{"formula": "rhombohedral YTiO3", "sg": "R-3c, rhombohedral", "case": "in the YAlO3 lattice", "xc": "DFT (PBE)", "mean distance to the nearest neighbour [Å]": 1.972, "mean distance from the Ti site to its 6 nearest neighbours [Å]": 1.926}
{"formula": "tetragonal LaScAl2O6", "sg": "P4/mmm, tetragonal", "case": "in the LaLuAl2O6 lattice", "xc": "DFT (PBE)", "mean distance to the nearest neighbour [Å]": 2.008, "mean distance from the Sc site to its 12 nearest neighbours [Å]": 2.609}